the cubic V<sub>3</sub>Sn(111)/α-CaF<sub>2</sub>(111) interface was studied in r2SCAN+rVV10 with HSE06 band edges (remark: this method failed a lab check: a barrier's change between two metals on one substrate), where its n-type Schottky barrier equals 2.42 eV and its p-type Schottky barrier equals 7.08 eV.
Within r2SCAN+rVV10 with HSE06 band edges, the cubic NbC(100)/monoclinic HfZrO<sub>4</sub>(001) [ferroelectric hafnia (100)] interface (remark: this method failed a lab check: a barrier's change between two metals on one substrate) is found to have an n-type Schottky barrier of 1.64 eV and a p-type Schottky barrier of 4.08 eV.
Within r2SCAN with HSE06 band edges, Pt<sub>2</sub>Si deposited on 4H-SiC(0001) (remark: this method failed its lab check) is found to have an n-type Schottky barrier of 1.71 eV and a p-type Schottky barrier of 1.42 eV. Experiment gives Pt2Si on SiC (α) a Schottky barrier for electrons of 1.26 eV (n-type, polycrystalline silicide contact).
Au(111) on ZrO2-ended BaZrO3(001) (cubic perovskite structure) was studied in r2SCAN+rVV10 with HSE06 band edges, where its n-type Schottky barrier equals 2.44 eV.
ScGa3 on c-BN(001) was studied in r2SCAN with HSE06 band edges (remark: this method failed its lab check), where its n-type Schottky barrier equals 3.00 eV and its p-type Schottky barrier equals 2.79 eV.
VPt<sub>3</sub> deposited on CdTe(110) was studied in r2SCAN with HSE06 band edges (remark: this method failed its lab check), where its n-type Schottky barrier equals 0.11 eV and its p-type Schottky barrier equals 1.13 eV.
Within r2SCAN with HSE06 band edges, Zn on α-Ga2O3(0001) (remark: this method failed its lab check) is found to have an n-type Schottky barrier of 0.51 eV and a p-type Schottky barrier of 4.12 eV.
the cubic ZrRh<sub>3</sub>(100)/tetragonal Cu<sub>2</sub>ZnGeSe<sub>4</sub>(001) interface was studied in r2SCAN+rVV10 with HSE06 band edges (remark: this method failed a lab check: a barrier's change between two metals on one substrate), where its n-type Schottky barrier equals 0.34 eV and its p-type Schottky barrier equals 0.45 eV.
Within r2SCAN+rVV10 with HSE06 band edges, α-silicon nitride-type Si<sub>3</sub>N<sub>4</sub>(0001) covered by Rh(001) is found to have an n-type Schottky barrier of 3.99 eV.
brookite-type TiO<sub>2</sub>(001) covered by In(101) was studied in r2SCAN+rVV10 with HSE06 band edges, where its n-type Schottky barrier equals 0.45 eV.
Within r2SCAN with HSE06 band edges, ZrZn deposited on AlGaN<sub>2</sub>(10-10) (remark: this method failed its lab check) is found to have an n-type Schottky barrier of 0.96 eV and a p-type Schottky barrier of 3.22 eV.
Within r2SCAN+rVV10 with HSE06 band edges, Fm-3m LaSb(100) on P212121 GeF2(011) (remark: this method failed a lab check: a barrier's change between two metals on one substrate) is found to have an n-type Schottky barrier of 2.35 eV and a p-type Schottky barrier of 2.79 eV.